Simulation summary

Crystal	Space group	Functional	Shortest Ge nearest-neighbour distance [Å]	Longest center-to-vertex distance in the Ge coordination polyhedron [Å]
Ge2S3Se	Pm	r2SCAN+rVV10	2.395	2.520
Ge2SSe3	Cm	r2SCAN+D3(BJ)	2.239	2.366
CaGe3S4	Pm	rVV10	2.511	3.135
thortveitite-type In2Ge2O7	C2/m	HSE	1.724	1.754
SnGe3C2	Cm	r²SCAN	2.025	2.068
SnGe3Se3Te	Pm	r2SCAN+rVV10	2.542	2.765
CdSnGeZnO4	Pm	r²SCAN	1.940	2.570